Calculations on Ni2IrCu (space group Cmmm) with DFT (r2SCAN) yield a nickel electric field gradient (Vzz) of -3.33 ×10²¹ V/m², a nickel electric field gradient (EFG) asymmetry parameter of 0.44, a Ni quadrupolar coupling constant CQ (absolute value) of 13.1 MHz, a Ni NQR frequency ν_NQR (highest line) of 6.74 MHz, a copper electric field gradient (Vzz) of 1.06 ×10²¹ V/m² and a copper electric field gradient (EFG) asymmetry parameter of 0.62.

Calculations on SrZn4 (space group I4/mmm) with DFT (r2SCAN) yield a strontium electric field gradient (Vzz) of 1.17 ×10²¹ V/m², a strontium electric field gradient (EFG) asymmetry parameter of 0.00, a Sr quadrupolar coupling constant CQ (absolute value) of 8.66 MHz and a Sr NQR frequency ν_NQR (highest line) of 1.44 MHz.